compound  symmetry  theory  result
Mo4Ir5Ge  P21/m  r2SCAN  mean atomic volume 14.8 Å3/atom
barium scandium indium selenide (Ba2ScInSe5)  No. 36  r2SCAN  theoretical Eg 1.79 eV
MgPdCu intermetallic  No. 139  r2SCAN  formation enthalpy -0.30 eV atom⁻¹
VSCl  No. 9  r2SCAN+rVV10  theoretical Eg 0.57 eV